Computed values

Formula & System & Functional & Remark & Log10 of the forward rate constant in s⁻¹ (200 °C) & Log10 of the forward rate constant in s⁻¹ (300 °C) & Log10 of the forward rate constant in s⁻¹ (400 °C) \\
\hline
*MoOCl4 → *MoCl4 + *O on CH3*-precovered Mo(321), 7.2 CH3* nm⁻² & A = 1.11 nm² & harmonic transition-state theory on RPBE//rev-vdW-DF2 & the layer rearranges into a higher form than its reference, and a lower one may exist; the barrier may be too high, as the path starts above the reactants' lowest state; the search may have missed a lower arrangement of the layer; may be too fast, as any rise to the separated fragments isn't counted; the reactant is unbound in this method, so this means little & -0.9 & 1.7 & 3.5 \\